Calculations on p-type transport in rhombohedral TaCu3Se3S (space group #160) with r²SCAN + SOC yield a Seebeck coefficient at 600 K (doping 1e+18 per cm³) of 672 μV/K, a Seebeck coefficient at 600 K (doping 1e+19 per cm³) of 475 μV/K, a Seebeck coefficient at 600 K (doping 1e+20 per cm³) of 285 μV/K and a Seebeck coefficient at 600 K (doping 1e+21 per cm³) of 126 μV/K.
With HSE06 + SOC, we obtain for p-type transport in triclinic SnAu2BaSeS3 (space group #1) a Seebeck coefficient at 600 K (doping 1e+18 per cm³) of 519 μV/K, a Seebeck coefficient at 600 K (doping 1e+19 per cm³) of 322 μV/K, a Seebeck coefficient at 600 K (doping 1e+20 per cm³) of 141 μV/K and a Seebeck coefficient at 600 K (doping 1e+21 per cm³) of 35 μV/K.
With HSE06 + SOC, we obtain for conduction-band electrons in cubic cesium strontium chloride a Seebeck coefficient at 600 K (doping 1e+18 per cm³) of -471 μV/K, a Seebeck coefficient at 600 K (doping 1e+19 per cm³) of -276 μV/K and a Seebeck coefficient at 600 K (doping 1e+20 per cm³) of -108 μV/K.
With HSE06, we obtain for holes in Ba2TbNbO6 (space group I4/m) a Seebeck coefficient at 600 K (doping 1e+18 per cm³) of 836 μV/K, a Seebeck coefficient at 600 K (doping 1e+19 per cm³) of 638 μV/K, a Seebeck coefficient at 600 K (doping 1e+20 per cm³) of 439 μV/K and a Seebeck coefficient at 600 K (doping 1e+21 per cm³) of 241 μV/K.
Calculations on conduction-band electrons in monoclinic Ca5SrSe6 (space group #12) with HSE06 + SOC yield a Seebeck coefficient at 600 K (doping 1e+18 per cm³) of -579 μV/K, a Seebeck coefficient at 600 K (doping 1e+19 per cm³) of -381 μV/K, a Seebeck coefficient at 600 K (doping 1e+20 per cm³) of -192 μV/K and a Seebeck coefficient at 600 K (doping 1e+21 per cm³) of -53 μV/K.
With r²SCAN + SOC, we obtain for holes in Sr3Sn2O7 (space group Cmcm) (remark: The holes are so heavy that they may hop rather than move in bands, which the calculation assumes) a Seebeck coefficient at 600 K (doping 1e+18 per cm³) of 816 μV/K, a Seebeck coefficient at 600 K (doping 1e+19 per cm³) of 617 μV/K, a Seebeck coefficient at 600 K (doping 1e+20 per cm³) of 419 μV/K and a Seebeck coefficient at 600 K (doping 1e+21 per cm³) of 220 μV/K.
Calculations on conduction-band electrons in triclinic InSe3 (space group #1) with HSE06 + SOC yield a Seebeck coefficient at 600 K (doping 1e+18 per cm³) of -551 μV/K, a Seebeck coefficient at 600 K (doping 1e+19 per cm³) of -354 μV/K, a Seebeck coefficient at 600 K (doping 1e+20 per cm³) of -172 μV/K and a Seebeck coefficient at 600 K (doping 1e+21 per cm³) of -46 μV/K.
Calculations on p-type transport in monoclinic Ba2CaB2O6 (space group #12) with HSE06 + SOC yield a Seebeck coefficient at 600 K (doping 1e+18 per cm³) of 783 μV/K, a Seebeck coefficient at 600 K (doping 1e+19 per cm³) of 585 μV/K, a Seebeck coefficient at 600 K (doping 1e+20 per cm³) of 388 μV/K and a Seebeck coefficient at 600 K (doping 1e+21 per cm³) of 197 μV/K.
Calculations on holes in BiGaO2S (space group P4mm) with r²SCAN + SOC yield a Seebeck coefficient at 600 K (doping 1e+18 per cm³) of 744 μV/K, a Seebeck coefficient at 600 K (doping 1e+19 per cm³) of 546 μV/K, a Seebeck coefficient at 600 K (doping 1e+20 per cm³) of 354 μV/K and a Seebeck coefficient at 600 K (doping 1e+21 per cm³) of 191 μV/K.
Calculations on conduction-band electrons in rhombohedral indium gallium zinc oxide (space group #160) with r²SCAN + SOC yield a Seebeck coefficient at 600 K (doping 1e+18 per cm³) of -395 μV/K, a Seebeck coefficient at 600 K (doping 1e+19 per cm³) of -206 μV/K and a Seebeck coefficient at 600 K (doping 1e+20 per cm³) of -67 μV/K.
Calculations on p-type transport in rhombohedral SnAu4P10 (space group #160) with HSE06 + SOC yield a Seebeck coefficient at 600 K (doping 1e+18 per cm³) of -3 μV/K, a Seebeck coefficient at 600 K (doping 1e+19 per cm³) of 2 μV/K, a Seebeck coefficient at 600 K (doping 1e+20 per cm³) of 39 μV/K and a Seebeck coefficient at 600 K (doping 1e+21 per cm³) of 45 μV/K.
With HSE06 + SOC, we obtain for conduction-band electrons in stannite copper cadmium germanium selenide (space group #121) a Seebeck coefficient at 600 K (doping 1e+18 per cm³) of -296 μV/K, a Seebeck coefficient at 600 K (doping 1e+19 per cm³) of -129 μV/K and a Seebeck coefficient at 600 K (doping 1e+20 per cm³) of -67 μV/K.
With HSE06 + SOC, we obtain for p-type transport in orthorhombic Ba5As2O2 (space group #46) a Seebeck coefficient at 600 K (doping 1e+18 per cm³) of 671 μV/K, a Seebeck coefficient at 600 K (doping 1e+19 per cm³) of 473 μV/K, a Seebeck coefficient at 600 K (doping 1e+20 per cm³) of 276 μV/K and a Seebeck coefficient at 600 K (doping 1e+21 per cm³) of 91 μV/K.
Calculations on conduction-band electrons in tetragonal AlGaCu2Se4 (space group #82) with r²SCAN + SOC yield a Seebeck coefficient at 600 K (doping 1e+18 per cm³) of -326 μV/K, a Seebeck coefficient at 600 K (doping 1e+19 per cm³) of -149 μV/K and a Seebeck coefficient at 600 K (doping 1e+20 per cm³) of -62 μV/K.
Calculations on conduction-band electrons in trigonal V2Sr4O9 (space group #165) with r²SCAN + SOC (remark: The electrons are so heavy that they may hop rather than move in bands, which the calculation assumes) yield a Seebeck coefficient at 600 K (doping 1e+18 per cm³) of -826 μV/K, a Seebeck coefficient at 600 K (doping 1e+19 per cm³) of -627 μV/K, a Seebeck coefficient at 600 K (doping 1e+20 per cm³) of -429 μV/K and a Seebeck coefficient at 600 K (doping 1e+21 per cm³) of -230 μV/K.
Calculations on conduction-band electrons in monoclinic TaInSrO5 (space group #15) with HSE06 + SOC yield a Seebeck coefficient at 600 K (doping 1e+18 per cm³) of -489 μV/K, a Seebeck coefficient at 600 K (doping 1e+19 per cm³) of -294 μV/K and a Seebeck coefficient at 600 K (doping 1e+20 per cm³) of -122 μV/K.
Calculations on p-type transport in tetragonal AlAgSiSe4 (space group #82) with HSE06 + SOC yield a Seebeck coefficient at 600 K (doping 1e+18 per cm³) of 723 μV/K, a Seebeck coefficient at 600 K (doping 1e+19 per cm³) of 525 μV/K, a Seebeck coefficient at 600 K (doping 1e+20 per cm³) of 329 μV/K and a Seebeck coefficient at 600 K (doping 1e+21 per cm³) of 147 μV/K.
Calculations on p-type transport in monoclinic lanthanum orthoantimonate (space group #14) with HSE06 + SOC yield a Seebeck coefficient at 600 K (doping 1e+18 per cm³) of 767 μV/K, a Seebeck coefficient at 600 K (doping 1e+19 per cm³) of 569 μV/K, a Seebeck coefficient at 600 K (doping 1e+20 per cm³) of 373 μV/K and a Seebeck coefficient at 600 K (doping 1e+21 per cm³) of 194 μV/K.
Calculations on conduction-band electrons in monoclinic BaAs2 (space group #7) with r²SCAN + SOC (remark: The undoped crystal's own electrons and holes change the coefficient by 10 μV/K or more up to 10¹⁸ per cm³ at 600 K and up to 10¹⁹ at 900 K, and the second set's often at heavier doping and lower temperature too. Those values hang on the gap, and on giving electrons and holes the same relaxation time. r2SCAN usually makes a gap too narrow. HSE06 gives these bands a gap of 0.82 eV) yield a Seebeck coefficient at 600 K (doping 1e+18 per cm³) of -342 μV/K, a Seebeck coefficient at 600 K (doping 1e+19 per cm³) of -354 μV/K, a Seebeck coefficient at 600 K (doping 1e+20 per cm³) of -180 μV/K and a Seebeck coefficient at 600 K (doping 1e+21 per cm³) of -86 μV/K.
With HSE06 + SOC, we obtain for conduction-band electrons in trigonal PtBaTeO6 (space group #149) a Seebeck coefficient at 600 K (doping 1e+18 per cm³) of -694 μV/K, a Seebeck coefficient at 600 K (doping 1e+19 per cm³) of -496 μV/K, a Seebeck coefficient at 600 K (doping 1e+20 per cm³) of -306 μV/K and a Seebeck coefficient at 600 K (doping 1e+21 per cm³) of -148 μV/K.
Calculations on p-type transport in monoclinic In2Te2S (space group #12) with r²SCAN + SOC yield a Seebeck coefficient at 600 K (doping 1e+18 per cm³) of 589 μV/K, a Seebeck coefficient at 600 K (doping 1e+19 per cm³) of 392 μV/K, a Seebeck coefficient at 600 K (doping 1e+20 per cm³) of 203 μV/K and a Seebeck coefficient at 600 K (doping 1e+21 per cm³) of 66 μV/K.
With HSE06 + SOC, we obtain for p-type transport in orthorhombic lanthanum dioxycarbonate (space group #40) a Seebeck coefficient at 600 K (doping 1e+18 per cm³) of 736 μV/K, a Seebeck coefficient at 600 K (doping 1e+19 per cm³) of 538 μV/K, a Seebeck coefficient at 600 K (doping 1e+20 per cm³) of 340 μV/K and a Seebeck coefficient at 600 K (doping 1e+21 per cm³) of 145 μV/K.
Calculations on conduction-band electrons in trigonal In2Zn3S6 (space group #156) with r²SCAN + SOC (remark: The undoped crystal's own electrons and holes change the coefficient by 10 μV/K or more up to 10¹⁸ per cm³ at 600 K and up to 10¹⁹ at 900 K, and the second set's often at heavier doping and lower temperature too. Those values hang on the gap, and on giving electrons and holes the same relaxation time. r2SCAN usually makes a gap too narrow. HSE06 gives these bands a gap of 0.74 eV) yield a Seebeck coefficient at 600 K (doping 1e+18 per cm³) of -228 μV/K, a Seebeck coefficient at 600 K (doping 1e+19 per cm³) of -191 μV/K and a Seebeck coefficient at 600 K (doping 1e+20 per cm³) of -72 μV/K.
Calculations on p-type transport in triclinic Te3SeO8 (space group #2) with HSE06 + SOC yield a Seebeck coefficient at 600 K (doping 1e+18 per cm³) of 720 μV/K, a Seebeck coefficient at 600 K (doping 1e+19 per cm³) of 522 μV/K, a Seebeck coefficient at 600 K (doping 1e+20 per cm³) of 324 μV/K and a Seebeck coefficient at 600 K (doping 1e+21 per cm³) of 131 μV/K.
With r²SCAN + SOC, we obtain for electrons in BaCu4S3 (space group Cmcm) (remark: The undoped crystal's own electrons and holes change the coefficient by 10 μV/K or more up to 10¹⁸ per cm³ at 300 K, up to 10¹⁹ at 600 K and up to 10¹⁹ at 900 K, and the second set's often at heavier doping and lower temperature too. Those values hang on the gap, and on giving electrons and holes the same relaxation time. r2SCAN usually makes a gap too narrow. HSE06 gives these bands a gap of 0.88 eV) a Seebeck coefficient at 600 K (doping 1e+18 per cm³) of -61 μV/K, a Seebeck coefficient at 600 K (doping 1e+19 per cm³) of -186 μV/K and a Seebeck coefficient at 600 K (doping 1e+20 per cm³) of -99 μV/K.
With HSE06 + SOC, we obtain for electrons in SrMg2Bi2 (space group P-3m1) a Seebeck coefficient at 600 K (doping 1e+18 per cm³) of -465 μV/K, a Seebeck coefficient at 600 K (doping 1e+19 per cm³) of -318 μV/K, a Seebeck coefficient at 600 K (doping 1e+20 per cm³) of -197 μV/K and a Seebeck coefficient at 600 K (doping 1e+21 per cm³) of -71 μV/K.
Calculations on electrons in CdZn4Se5 (space group R3m) with HSE06 + SOC yield a Seebeck coefficient at 600 K (doping 1e+18 per cm³) of -325 μV/K, a Seebeck coefficient at 600 K (doping 1e+19 per cm³) of -147 μV/K and a Seebeck coefficient at 600 K (doping 1e+20 per cm³) of -43 μV/K.
Calculations on p-type transport in monoclinic ReBa2LiN4 (space group #11) with HSE06 + SOC yield a Seebeck coefficient at 600 K (doping 1e+18 per cm³) of 771 μV/K, a Seebeck coefficient at 600 K (doping 1e+19 per cm³) of 573 μV/K, a Seebeck coefficient at 600 K (doping 1e+20 per cm³) of 374 μV/K and a Seebeck coefficient at 600 K (doping 1e+21 per cm³) of 175 μV/K.
With HSE06 + SOC, we obtain for conduction-band electrons in monoclinic HgCu2GeTe3S (space group #8) a Seebeck coefficient at 600 K (doping 1e+18 per cm³) of -242 μV/K, a Seebeck coefficient at 600 K (doping 1e+19 per cm³) of -193 μV/K and a Seebeck coefficient at 600 K (doping 1e+20 per cm³) of -81 μV/K.
Calculations on p-type transport in orthorhombic GaBiSe3 (space group #40) with HSE06 + SOC yield a Seebeck coefficient at 600 K (doping 1e+18 per cm³) of 688 μV/K, a Seebeck coefficient at 600 K (doping 1e+19 per cm³) of 491 μV/K, a Seebeck coefficient at 600 K (doping 1e+20 per cm³) of 297 μV/K and a Seebeck coefficient at 600 K (doping 1e+21 per cm³) of 118 μV/K.
Calculations on p-type transport in monoclinic Ga2Ag2TeSe3 (space group #5) with HSE06 + SOC yield a Seebeck coefficient at 600 K (doping 1e+18 per cm³) of 554 μV/K, a Seebeck coefficient at 600 K (doping 1e+19 per cm³) of 361 μV/K, a Seebeck coefficient at 600 K (doping 1e+20 per cm³) of 198 μV/K and a Seebeck coefficient at 600 K (doping 1e+21 per cm³) of 89 μV/K.
Calculations on conduction-band electrons in triclinic AgBaF5 (space group #2) with r²SCAN + SOC (remark: The undoped crystal's own electrons and holes change the coefficient by 10 μV/K or more up to 10¹⁹ per cm³ at 900 K, and the second set's often at heavier doping and lower temperature too. Those values hang on the gap, and on giving electrons and holes the same relaxation time. r2SCAN usually makes a gap too narrow. HSE06 gives these bands a gap of 2.98 eV; The electrons are so heavy that they may hop rather than move in bands, which the calculation assumes) yield a Seebeck coefficient at 600 K (doping 1e+18 per cm³) of -825 μV/K, a Seebeck coefficient at 600 K (doping 1e+19 per cm³) of -626 μV/K, a Seebeck coefficient at 600 K (doping 1e+20 per cm³) of -428 μV/K and a Seebeck coefficient at 600 K (doping 1e+21 per cm³) of -227 μV/K.